Computed values

formula & symmetry & case & theory & remark & result \\
\hline
In3AlAsSb3 & P3m1, trigonal & phosphorus-for-arsenic substitution, 1-in-4 replacement & BEEF-vdW & - & energy of substitution 0.21 eV \\
TiRuRhIn & F-43m, cubic & - & r2SCAN & - & average volume per atom 15.4 Å³ per atom \\
InAl3PAs3 & Pmm2 & neutral P-on-In antisite, 32-atom cell, from the pure elements & r2SCAN+D3(BJ) & doubtful: it includes the strain energy of another functional's geometry & E_f 2.60 eV \\
AgCu19 & P-1, triclinic & nickel-for-copper substitution (site 9 of 10), 1-in-38 replacement & HSE06 & - & average DOS within approximately ±0.4 eV of the Fermi level 0.236 states/eV per atom \\